Calculated properties

r2SCAN ΔSCF on r2SCAN+rVV10 geometries run on bare (10-10) face of AlN, B atom (in B2H6; bonded to 3 H, and to N of the surface) of reacted B2H6 (rearranged), coverage 1.08 per nm² (remark: not checked against measurements; other products may be lower) finished: core-level B 1s binding-energy shift (relative to B bonded to 4 H and B in gaseous B2H6) = -1.91 eV, initial-state part of the B 1s shift (relative to B bonded to 4 H and B in gaseous B2H6) = 0.13 eV, final-state (screening) part of the B 1s shift (relative to B bonded to 4 H and B in gaseous B2H6) = -2.04 eV
HSE06 ΔSCF on r2SCAN geometries run on h-BN [P63/mmc], Mg on B's site next to O on N's site, at the measured lattice, charge 0, atom: B with 1 O at 1.41 Å and 2 N at 1.43 to 1.44 Å, 1.4 Å from the defect (remark: such values missed their lab check, which had only other elements) finished: core-level B 1s binding-energy shift (relative to the perfect crystal) = 1.08 eV
r2SCAN ΔSCF on r2SCAN+rVV10 geometries run on pristine Cu(111), B atom (in B2H5; bonded to 3 H and B, and to 3 Cu of the surface) of the adsorbed product of the step B2H6 → H* + B2H5* (B2H6 dissociates at its B-H bond), coverage 1.14 per nm² (remark: not checked against measurements; the product may have lower forms) finished: core-level B 1s binding-energy shift (relative to B bonded to 4 H and B in gaseous B2H6, after adding the adsorbate-free surface's work function) = -2.39 eV, initial-state part of the B 1s shift (relative to B bonded to 4 H and B in gaseous B2H6, after adding the adsorbate-free surface's work function) = 1.46 eV, final-state (screening) part of the B 1s shift (relative to B bonded to 4 H and B in gaseous B2H6, after adding the adsorbate-free surface's work function) = -3.85 eV